First-principles data

Compound	Symmetry	Method	Remark	ΔH_mix relative to HfO2 (P42/nmc) and TiO2 (P42/nmc) [meV per atom]
ordered Hf0.5Ti0.5O2	I4_1/a, #88	SCAN	doubtful: it includes the strain energy of another functional's geometry	-56.08
ordered Hf0.75Ti0.25O2	I-42m, #121	rev-vdW-DF2+U	doubtful: it includes the strain energy of another functional's geometry	-21.69